First-principles data

We ran harmonic transition-state theory on rev-vdW-DF2 on the reaction NiCp(NO)* → Ni(cyclo[CCHCHCHCH])(NO)* + H* on Al/Ni-terminated NiAl(110) precovered with 4.3 C2H5 per nm² (0.94 nm² cell) (remark: this method missed its lab check on clean surfaces' barriers; the layer rearranges into a higher form than its reference, and a lower one may exist; the barrier may be too high, as the path starts above the reactants' lowest state; may be too fast, as any rise to the separated fragments isn't counted) and found that its log10 of the forward rate constant in s⁻¹ (200 °C) is -4.2, its log10 of the forward rate constant in s⁻¹ (300 °C) is -1.2 and its log10 of the forward rate constant in s⁻¹ (400 °C) is 1.0.